Calculated properties

LAK on r2SCAN geometries predicts that an In atom (bonded to 6 O; 3.96 Å from the defect) at an O vacancy (charge +2; the missing O was bonded to 3 In; nearest metals In at 2.3 Å, In at 2.6 Å, In at 2.7 Å, Ga at 2.8 Å and Ga at 3.1 Å) in a-InGaZnO4 cooled at a rate of 3 × 10¹² K/s (remark: such values missed their lab check, which had only other elements; a learned potential made the glass) has a ¹¹⁵In NQCC (C_Q) of 287 MHz.
harmonic transition-state theory on optB88-vdW//rev-vdW-DF2 predicts that AlH2I* → AlHI* + H* on Mo(110) (remark: the same calculation in rev-vdW-DF2 missed its lab check on barriers; a bond is so stretched that an adsorbate may be little more than its pieces) has a log₁₀ of the forward rate constant kf (s⁻¹) at 200 °C of 12.8, a log₁₀ of the forward rate constant kf (s⁻¹) at 300 °C of 12.9 and a log₁₀ of the forward rate constant kf (s⁻¹) at 400 °C of 13.0.
r2SCAN+rVV10 predicts that CF2 adsorbed on amorphous HfO2 with 6.7 F per nm² (coverage 0.84 per nm², intact) (remark: one small patch, and a learned potential made the glass; the surface is metastable, as it has a lower form; at best metastable, as a reacted form is lower in r2SCAN+rVV10; a bond of the surface opens) has a min. d(C–Hf), adsorbate C to surface Hf of 2.29 Å, a min. d(C–O), adsorbate C to surface O of 1.42 Å and a maximum change in C–F bond length upon adsorption of 0.082 Å.
transition-state theory on ωB97M-V//r2SCAN+rVV10 gives the reaction O-H* + Ru(EtCp)2 → O-Ru(EtCp)* + EtCpH (Ru(EtCp)2 = bis(ethylcyclopentadienyl)ruthenium) at a full inhibitor layer of benzoic acid (bound by PhCOOH + OH* → C7H5O2* + H2O; 0.7 per nm²) on SiOCH model surface of methylated a-SiO2 (2.8 Si-CH3/nm², 1.4 OH/nm²) (1.45 nm² periodic slab, gas held at 10 Pa) (remark: not checked against measurements; an unconfirmed saddle; one patch of a glass that a learned potential made; the separated products may be too high; the slab may have a lower form; with estimated vibrations) a log10 of the net rate per site in s⁻¹ at 150 °C, ignoring competing reactions of -24.1, a log10 of the net rate per site in s⁻¹ at 250 °C, ignoring competing reactions of -19.3 and a log10 of the net rate per site in s⁻¹ at 350 °C, ignoring competing reactions of -16.3.
rev-vdW-DF2 gives I atom transfer from adsorbed NbI3 to the Si-terminated NbSi2(10-12) surface, leaving NbI2* a Nb-I bond length in the transition state (breaking bond) of 3.44 Å, a magnitude of the imaginary vibrational wavenumber at the saddle point, slab kept rigid of 51 cm-1, a net Bader charge on the adsorbate in the activated complex of -0.22 e and a zero-point energy contribution to the forward activation barrier of -0.01 eV.
PBE0-D3(BJ)/SMD//B3LYP-D4 gives hydrolytic Si–O cleavage facilitated by aqueous H2PO4⁻ in a Si(OSiH3)F2-OSiH3 cluster representing SiO2 (3 additional explicit H₂O, etchant at 1 mol L⁻¹, associative reaction path) (remark: this method missed its lab check; the change with temperature is unreliable) a log10 of the reaction rate per bond in 1/s from the Eyring equation at 80 °C with 1 M etchant of 4.6 and a log10 of the reaction rate per bond in 1/s from the Eyring equation at 160 °C with 1 M etchant of 4.3.
r2SCAN+rVV10 gives the reaction Hf(NEtMe)4 → C12H31HfN4* + H* (by C-H scission; Hf(NEtMe)4 = tetrakis(ethylmethylamido)hafnium) on clean Ru(0001) surface (1.01 nm² supercell) (remark: not checked against measurements) an energy change of reaction from isolated reactants to adsorbed products of -4.43 eV.
r2SCAN+rVV10 gives the reaction SiH4(g) → SiH3* + H* (dissociative adsorption) at the two atoms of one dimer (bare Ge and bare Ge) on clean strained-Ge (001) surface (2×1, −1.5% in-plane strain) (2.48 nm² surface cell) a R(Si-Ge) in the transition-state geometry, new bond of 2.71 Å, a R(H-Ge) in the transition-state geometry, new bond of 1.68 Å, a R(Si-H) in the transition-state geometry, bond broken of 1.78 Å and a lower-bound estimate of the transition structure's imaginary frequency of 275 cm-1.
DFT (r2SCAN) predicts that a Zn atom (bonded to 4 O; 3.95 Å from the defect) at interstitial H (charge -1; as H on metal; nearest metals Zn at 1.7 Å, In at 1.9 Å, Zn at 2.5 Å, In at 2.9 Å and Zn at 3.2 Å) in amorphous In-Ga-Zn-O (In:Ga:Zn = 1:1:4) (remark: not checked against measurements; a learned potential made the glass; usually not the lowest form at this charge; without the cell's charged background, about 0.2 eV higher per unit of positive charge; with the core hole its sign may differ) has an initial-state zinc 1s core-electron binding energy minus its mean value in the film without defects of -0.30 eV and an initial-state ΔBE(Zn 1s) vs. the same atom without the defect of -0.42 eV.
DFT (r2SCAN) gives a Zn atom (bonded to 5 O; 3.16 Å from the defect) at interstitial H (charge -1; as H on metal; nearest metals In at 1.8 Å, In at 2.1 Å, Zn at 2.5 Å, Ga at 2.5 Å and Zn at 3.2 Å) in amorphous In-Ga-Zn-O (In:Ga:Zn = 4:2:3) (remark: such values missed their lab check; a learned potential made the glass; usually not the lowest form at this charge) a ⁶⁷Zn quadrupole coupling constant (C_Q) of -13.9 MHz and an asymmetry parameter of the nuclear quadrupole interaction of 0.14.
PBE0-D3(BJ) gives the gas-phase reaction ScCp3 + NH3 → ScCp2(NH2) + CpH an imaginary frequency of the transition state (absolute value) of 886 cm-1, a breaking N-H bond length in the transition state of 1.523 Å, a breaking Sc-C bond length in the transition state of 3.704 Å, a dTS(C-H), forming bond of 1.281 Å and a dTS(Sc-N), forming bond of 2.111 Å.
r2SCAN+rVV10//rev-vdW-DF2 predicts that the elementary step CH2C* → CHC* + H* at the Co/Si-terminated (100) surface of CoSi (remark: the same calculation in rev-vdW-DF2 missed its lab check; the slab's lower magnetic state isn't used) has an energy barrier for the surface reaction from the adsorbed initial state of 0.85 eV.
PBEsol on r2SCAN geometries gives the Ag interstitial (Ag(i)) in Ti2AlC in P6_3/mmc (remark: not checked against measurements) an Ag defect formation energy (reference: elemental bulk Ag) of 1.14 eV.
As measured, ZrBe2 (P6/mmm) has a = 3.82, c = 3.25 Å (AlB2 type). DFT (r2SCAN) predicts that ZrBe2 in P6/mmm (remark: the lattice has imaginary phonons at 295 K in one or more functionals) has a unit-cell parameter a of 3.816 Å and a lattice constant c of 3.248 Å.
r2SCAN-D4//ωB97X-D3(BJ) predicts that the gas-phase dissociative ionization e⁻ + LaEtCl2 → LaCl2 + C2H5⁺ + 2 e⁻ (remark: not checked against measurements) has a 0 K thermochemical threshold energy of 10.79 eV.
DFT (r2SCAN) gives the O interstitial (O(i)) in CaSi in Cmcm (remark: not checked against measurements) a formation energy relative to the most stable O site in the extreme Ca-rich limit, where a native defect has zero formation energy of 0.55 eV, a formation energy relative to the most stable O site in the extreme Si-rich limit, where a native defect has zero formation energy of 0.00 eV and a formation energy relative to the most stable O site, at the midpoint of the chemical potential range of 0.00 eV.